{"formula": "molybdenum disilicide", "sg": "I4/mmm, tetragonal", "case": "cleavage through a sheet of C on Si sites in the (001) plane, C11b, C areal density 2.44 atoms/nm², i.e. 1 per 4 primitive cells of the cleavage plane, no net charge, cleavage between layers separated by 1.33 Å, symmetric Si termination", "xc": "PBEsol on rescaled r²SCAN geometries", "remark": "not checked against measurements", "change in work of separation per C solute atom vs. the undoped crystal, without surface relaxation [eV]": -1.80, "rigid-block cohesive strength estimated at the separation of maximum traction in r2SCAN [GPa]": 32.3, "relative change in cohesive strength vs. the pure crystal (estimated at the r2SCAN peak-stress separation) [%]": -10.0}
{"formula": "titanium nitride", "sg": "Fm-3m, cubic", "case": "cleavage through a sheet of interstitial C in the (100) plane, 1 C per 4 primitive 2D cells (2.79 nm⁻²), neutral cell, cleavage plane between layers 2.12 Å apart, both faces expose Ti and N", "xc": "RPBE on rescaled r²SCAN geometries", "remark": "not checked against measurements", "change in work of separation per C solute atom vs. the undoped crystal, without surface relaxation [eV]": -1.65, "rigid-block cohesive strength estimated at the separation of maximum traction in r2SCAN [GPa]": 20.8, "relative change in cohesive strength vs. the pure crystal (estimated at the r2SCAN peak-stress separation) [%]": -22.9}